| Formula | Space group | Case | Theory | Result |
|---|---|---|---|---|
| trigonal C4MoSi2Ti | P3m1 | - | MACE-MPA-0 (machine-learned potential) | shear modulus (Hill average) 78.25 GPa; Young's modulus (Hill average) 204.2 GPa; elastic constant C11 319.0 GPa; elastic constant C12 112.9 GPa; elastic constant C13 127.6 GPa; elastic constant C33 215.4 GPa |
| rhombohedral MgPbSSe | R3m | - | PET-OMat-S (machine-learned potential) | shear modulus (Hill average) 29.29 GPa; Young's modulus (Hill average) 74.76 GPa; elastic constant C11 88.04 GPa; elastic constant C12 36.15 GPa; elastic constant C13 39.03 GPa; elastic constant C33 97.34 GPa |
| DyInCu3Au | R3m | - | MACE-MPA-0 (machine-learned potential) | shear modulus (Hill average) 32.02 GPa; Young's modulus (Hill average) 86.77 GPa; elastic constant C11 150.9 GPa; elastic constant C12 72.48 GPa; elastic constant C13 77.65 GPa; elastic constant C33 138.7 GPa |
| trigonal ordered Ga1.5Al1.5N2Sb | P3m1 | - | MACE-MPA-0 (machine-learned potential) | shear modulus (Hill average) 29.69 GPa; Young's modulus (Hill average) 78.10 GPa; elastic constant C11 171.8 GPa; elastic constant C12 82.48 GPa; elastic constant C13 15.69 GPa; elastic constant C33 106.1 GPa |
| In4Ga3P6Sb | R3m | - | PET-OMat-S (machine-learned potential) | shear modulus (Hill average) 32.64 GPa; Young's modulus (Hill average) 82.57 GPa; elastic constant C11 105.9 GPa; elastic constant C12 36.58 GPa; elastic constant C13 30.26 GPa; elastic constant C33 120.9 GPa |
| monoclinic CH4N2Te | P21/c | - | r2SCAN+D3(BJ) | shear modulus (Hill average) 4.70 GPa; Young's modulus (Hill average) 12.50 GPa; Poisson's ratio (Hill average) 0.329 |
| tetragonal ordered Ge0.25Si0.75 | P-4m2 | on the lattice of SnSi3 | DFT (PBEsol) | shear modulus (Hill average) 52.39 GPa; Young's modulus (Hill average) 115.9 GPa; elastic constant C11 124.5 GPa; elastic constant C12 2.88 GPa; elastic constant C13 19.99 GPa |
| monoclinic GdO2 | C2/m | - | SevenNet-l3i5 (machine-learned potential) | shear modulus (Hill average) 44.39 GPa; Young's modulus (Hill average) 119.0 GPa; Poisson's ratio (Hill average) 0.341; longitudinal speed of sound in a polycrystal 4.913 km/s; transverse speed of sound in a polycrystal 2.416 km/s; elastic Debye temperature 337.0 K |
| NaLi2MoF6 | R-3 | - | SevenNet-l3i5 (machine-learned potential) | shear modulus (Hill average) 19.36 GPa; Young's modulus (Hill average) 51.04 GPa; elastic constant C11 70.16 GPa; elastic constant C12 28.18 GPa; elastic constant C13 34.89 GPa; elastic constant C33 90.87 GPa |
| cubic ordered TlCd0.5Zn0.5F3 | Fm-3m | - | DFT (PBEsol) | shear modulus (Hill average) 21.68 GPa; Young's modulus (Hill average) 59.46 GPa; elastic constant C11 125.8 GPa; elastic constant C12 52.44 GPa; elastic constant C44 15.02 GPa |
| rhombohedral As2CuK4Rb | R-3m | - | r2SCAN meta-GGA | shear modulus (Hill average) 7.30 GPa; Young's modulus (Hill average) 19.56 GPa; elastic constant C11 39.34 GPa; elastic constant C12 15.42 GPa; elastic constant C13 6.44 GPa |
| monoclinic ordered HfSe1.25S0.75 | Pm | - | r2SCAN+D3(BJ) | shear modulus (Hill average) 21.09 GPa; Young's modulus (Hill average) 52.57 GPa; Poisson's ratio (Hill average) 0.246 |
| tetragonal CeRu2Sb2 | I4/mmm | - | PET-OMat-S (machine-learned potential) | shear modulus (Hill average) 43.50 GPa; Young's modulus (Hill average) 113.9 GPa; elastic constant C11 147.9 GPa; elastic constant C12 86.10 GPa; elastic constant C13 66.28 GPa; elastic constant C33 163.9 GPa |
| monoclinic Ag5Mg | C2/m | - | SevenNet-0 (machine-learned potential) | shear modulus (Hill average) 17.83 GPa; Young's modulus (Hill average) 49.85 GPa; Poisson's ratio (Hill average) 0.398; longitudinal speed of sound in a polycrystal 3.498 km/s; transverse speed of sound in a polycrystal 1.438 km/s; elastic Debye temperature 184.6 K |
| Sc2InSe4Cl | C2/m | - | PET-OMat-S (machine-learned potential) | shear modulus (Hill average) 19.57 GPa; Young's modulus (Hill average) 52.97 GPa; Poisson's ratio (Hill average) 0.353; longitudinal speed of sound in a polycrystal 4.101 km/s; transverse speed of sound in a polycrystal 1.953 km/s; elastic Debye temperature 231.7 K |
| orthorhombic RhSSb | Pmn21 | - | r2SCAN meta-GGA | shear modulus (Hill average) 70.07 GPa; Young's modulus (Hill average) 177.6 GPa; Poisson's ratio (Hill average) 0.267; longitudinal speed of sound in a polycrystal 5.465 km/s; transverse speed of sound in a polycrystal 3.081 km/s; elastic Debye temperature 380.7 K |
| cubic Ga7Ti | Fm-3m | on the lattice of TiAl7 | SevenNet-l3i5 (machine-learned potential) | shear modulus (Hill average) 12.15 GPa; Young's modulus (Hill average) 34.98 GPa; elastic constant C11 113.1 GPa; elastic constant C12 87.19 GPa; elastic constant C44 11.64 GPa; Poisson's ratio (Hill average) 0.439 |
| trigonal H6MnNaRb2 | P-3m1 | - | DFT (PBEsol) | shear modulus (Hill average) 8.34 GPa; Young's modulus (Hill average) 20.55 GPa; elastic constant C11 27.88 GPa; elastic constant C12 9.45 GPa; elastic constant C13 -0.60 GPa; elastic constant C33 43.34 GPa |
| trigonal ordered HgS0.125Se0.875 | P3m1 | - | SevenNet-0 (machine-learned potential) | shear modulus (Hill average) 8.99 GPa; Young's modulus (Hill average) 25.18 GPa; elastic constant C11 54.34 GPa; elastic constant C12 38.87 GPa; elastic constant C13 32.70 GPa; elastic constant C33 64.10 GPa |
| monoclinic Ca2CrO6Ta | C2/m | - | MACE-MPA-0+D3(BJ) (machine-learned potential) | shear modulus (Hill average) 86.01 GPa; Young's modulus (Hill average) 221.9 GPa; Poisson's ratio (Hill average) 0.290; longitudinal speed of sound in a polycrystal 7.116 km/s; transverse speed of sound in a polycrystal 3.869 km/s; elastic Debye temperature 564.1 K |
| Cu2ScInO4 | R-3m | - | r2SCAN meta-GGA | shear modulus (Hill average) 44.35 GPa; Young's modulus (Hill average) 120.8 GPa; elastic constant C11 206.1 GPa; elastic constant C12 77.16 GPa; elastic constant C13 108.2 GPa |
| monoclinic Au4Cu5Sc | C2/m | - | SevenNet-0 (machine-learned potential) | shear modulus (Hill average) 22.64 GPa; Young's modulus (Hill average) 64.04 GPa; Poisson's ratio (Hill average) 0.414; longitudinal speed of sound in a polycrystal 3.518 km/s; transverse speed of sound in a polycrystal 1.347 km/s; elastic Debye temperature 183.2 K |
| orthorhombic CuGaMg2Se4 | Ama2 | - | PET-MAD-S 1.6 (machine-learned potential) | shear modulus (Hill average) 21.70 GPa; Young's modulus (Hill average) 57.35 GPa; highest zone-centre vibration of the computed cell 331.7 cm⁻¹; energy relative to the I-42m order 21.61 meV/atom; Poisson's ratio (Hill average) 0.321; longitudinal speed of sound in a polycrystal 4.385 km/s |
| tetragonal AuBi8Rh2Zn | I4/mmm | - | PET-OMat-S (machine-learned potential) | shear modulus (Hill average) 12.82 GPa; Young's modulus (Hill average) 35.96 GPa; elastic constant C11 103.3 GPa; elastic constant C12 45.61 GPa; elastic constant C13 43.35 GPa; elastic constant C33 84.25 GPa |